At the r2SCAN level, FeKSSe [C2] shows a net moment of 0.00 μB per atom.
According to r2SCAN+rVV10, averaged at 300 K, CdIn₂SeTe₃ [P1] has a mean hole mass of 0.59 mₑ.
According to r2SCAN, Al₂Cu₄Pt [I4/mmm] has a volume of 12.7 Å³ per atom.
According to r2SCAN, TaNiSi [Pnma] has a net moment of 0.00 μB per atom.
According to r2SCAN+rVV10, Br₃KMg [Cmcm] has an energy of formation of -1.82 eV per atom.
According to r2SCAN, TcAlB [Cmcm] has an energy of formation of -0.41 eV per atom.
According to r2SCAN, Pb2SnF6 [P2/c] has a density of 7.04 g/cm³, an energy above competing phases of -7 meV/atom and a cohesive energy of 4.09 eV/atom.
At the r2SCAN level, AlLi₂Zn [F4̄3m] shows a resistivity at 300 K of 6.2 μΩ cm.